{"compound": "orthorhombic Ni₂GeSi(010) surface", "space_group": "Pmn2₁, orthorhombic", "system": "10.7 Å film", "method": "WC", "remark": "doubtful: it includes the strain energy of another functional's geometry", "surface energy σ [J/m^2]": 1.96}
{"compound": "tetragonal MgNb₂O₆(100) surface", "space_group": "P-42₁m, tetragonal", "system": "4.8 Å film", "method": "PBEsol", "remark": "doubtful: it includes the strain energy of another functional's geometry", "surface energy σ [J/m^2]": 0.96}
{"compound": "beta-Co(111) surface", "system": "16.0 Å film", "method": "PBE", "remark": "doubtful: it includes the strain energy of another functional's geometry", "surface energy σ [J/m^2]": 2.08, "measured": "Co (Fm-3m): mean surface energy = 1.95 J/m² (solid at melting point)"}
{"compound": "Pd2Ni3", "space_group": "C2/m", "system": "(100) surface, 7.4 Å film", "method": "PET-OMat-S (machine-learned potential)", "surface energy σ [J/m^2]": 1.90}
{"compound": "cubic LiI(110) surface", "space_group": "Fm-3m, cubic", "system": "8.5 Å film", "method": "PBEsol+D3", "surface energy σ [J/m^2]": 0.43}
{"compound": "orthorhombic GaAl₄Sb₅(010) surface", "space_group": "Imm2, orthorhombic", "system": "10.9 Å film", "method": "LDA", "remark": "doubtful: it includes the strain energy of another functional's geometry", "surface energy σ [J/m^2]": 0.70}
{"compound": "rhombohedral perovskite LaCuO₃(11-20) surface", "system": "11.0 Å film", "method": "MACE-MPA-0 (machine-learned potential)", "surface energy σ [J/m^2]": 0.84}
{"compound": "cubic GeNiSi(110) surface", "space_group": "F-43m, cubic", "system": "7.9 Å film", "method": "PBE", "surface energy σ [J/m^2]": 0.88}
{"compound": "ω-Zr(0001) surface", "space_group": "P6/mmm, hexagonal", "system": "5.2 Å film", "method": "rVV10", "remark": "doubtful: it includes the strain energy of another functional's geometry", "surface energy σ [J/m^2]": 2.26, "measured": "Zr (α (hcp), P63/mmc): mean surface energy = 1.9 J/m²"}
{"compound": "rhombohedral Ga₄P₂AsSb(11-20) surface", "space_group": "R3m, rhombohedral", "system": "8.0 Å film", "method": "PBEsol", "surface energy σ [J/m^2]": 0.61}
{"compound": "tetragonal TiVC₂(110) surface", "space_group": "P4/mmm, tetragonal", "system": "12.6 Å film", "method": "r²SCAN", "surface energy σ [J/m^2]": 1.42}
{"compound": "KCaCO3F", "space_group": "P-6m2", "system": "(11-20) surface, 12.7 Å film", "method": "PBE+D3(BJ)", "surface energy σ [J/m^2]": 0.69}
{"compound": "stishovite (SiO₂)", "space_group": "P4₂/mnm, tetragonal", "system": "(100) facet, 10.6 Å film", "method": "non-SCC DFTB (tight binding)", "surface energy σ [J/m^2]": 0.88, "measured": "SiO2 (phase not stated): mean surface energy = 0.307 J/m² (silica)"}
{"compound": "rhombohedral Li₂NbBiO₆(11-20) surface", "space_group": "R-3, rhombohedral", "system": "10.5 Å film", "method": "MACE-MPA-0 (machine-learned potential)", "surface energy σ [J/m^2]": 0.67}
{"compound": "cubic MgAg(110) surface", "space_group": "Pm-3m, cubic", "system": "11.4 Å film", "method": "PBE", "remark": "doubtful: it includes the strain energy of another functional's geometry", "surface energy σ [J/m^2]": 0.81}
{"compound": "rhombohedral SnGeSeTe(11-20) surface", "space_group": "R3m, rhombohedral", "system": "14.9 Å film", "method": "MACE-MPA-0 (machine-learned potential)", "surface energy σ [J/m^2]": 0.27}
{"compound": "γ-CuBr(110) surface", "system": "4.0 Å film", "method": "PBEsol", "surface energy σ [J/m^2]": 0.13}
{"compound": "trigonal B₂NP(11-20) surface", "space_group": "P3m1, trigonal", "system": "7.2 Å film", "method": "optB88-vdW", "remark": "doubtful: it includes the strain energy of another functional's geometry", "surface energy σ [J/m^2]": 0.23}
{"compound": "CoCuSi4", "space_group": "R-3m", "system": "(11-20) surface, 5.8 Å film", "method": "PBEsol", "surface energy σ [J/m^2]": 1.47}
{"compound": "β-Sn-type InSb(100) surface", "system": "8.7 Å film", "method": "PBE", "surface energy σ [J/m^2]": 0.37}
{"compound": "tetragonal PtCuAl₄(100) surface", "space_group": "I422, tetragonal", "system": "12.1 Å film", "method": "PET-OMAD-S (machine-learned potential)", "surface energy σ [J/m^2]": 1.48}
{"compound": "LaAlO3", "space_group": "I4/mcm", "system": "(100) surface, 8.1 Å film", "method": "PBEsol+D3", "remark": "doubtful: it includes the strain energy of another functional's geometry", "surface energy σ [J/m^2]": 1.92}
{"compound": "trigonal Zr₂NbN₃(10-10) surface", "space_group": "P-3m1, trigonal", "system": "11.0 Å film", "method": "PBE", "remark": "doubtful: it includes the strain energy of another functional's geometry", "surface energy σ [J/m^2]": 2.31}
{"compound": "ilmenite CdSnO₃(0001) surface", "system": "5.0 Å film", "method": "vdW-DF-cx", "remark": "doubtful: it includes the strain energy of another functional's geometry", "surface energy σ [J/m^2]": 0.92}
{"compound": "tetragonal CuAuSn(001) surface", "space_group": "I4/mmm, tetragonal", "system": "19.2 Å film", "method": "PBE", "surface energy σ [J/m^2]": 0.61}
{"compound": "zinc-blende ZnS", "space_group": "F-43m", "system": "(110) surface, 5.7 Å film", "method": "MACE-MPA-0 (machine-learned potential)", "surface energy σ [J/m^2]": 0.48}
{"compound": "orthorhombic Ta₂NbN₃(010) surface", "space_group": "Ima2, orthorhombic", "system": "4.5 Å film", "method": "MACE-MPA-0 (machine-learned potential)", "surface energy σ [J/m^2]": 2.33}
{"compound": "tetragonal SrSi₂(110) surface", "system": "7.8 Å film", "method": "MACE-MPA-0 (machine-learned potential)", "surface energy σ [J/m^2]": 0.68}
{"compound": "orthorhombic SnF₂(001) surface", "system": "8.2 Å film", "method": "PET-MAD-S 1.6 (machine-learned potential)", "remark": "doubtful: the cells may differ in a second way, such as a distortion that only some of them made, so their differences needn't come from the stated change", "surface energy σ [J/m^2]": 0.09}
{"compound": "In", "space_group": "Im-3m", "system": "(001) surface, 5.7 Å film", "method": "PBE", "surface energy σ [J/m^2]": 0.41, "measured": "In (phase not stated): mean surface energy = 0.674 J/m² (high temperature, printed temperature unit doubtful)"}
{"compound": "CuTlSe2", "space_group": "I-42d", "system": "(110) surface, 8.3 Å film", "method": "r²SCAN", "surface energy σ [J/m^2]": 0.34}
{"compound": "bcc Fe", "space_group": "Im-3m", "system": "(001) surface, 15.6 Å film", "method": "MACE-MPA-0 (machine-learned potential)", "surface energy σ [J/m^2]": 2.50, "measured": "Fe (α (bcc), Im-3m): mean surface energy = 2.2 J/m²"}